First-principles data

According to r²SCAN, Hf2NbPd (space group P4/mmm) has a worst-axis ρ0λ of 15.4 ×10⁻¹⁶ Ω m².
According to r²SCAN, Mg5Pt (space group Cmcm) has a worst-axis ρ0λ of 16.0 ×10⁻¹⁶ Ω m².
At the r²SCAN level, Mg8RhIn2 (space group Immm) shows a worst-axis ρ0λ of 16.8 ×10⁻¹⁶ Ω m².
At the r²SCAN level, Mg7Zn5 (space group C2/m) shows a worst-axis ρ0λ of 15.5 ×10⁻¹⁶ Ω m².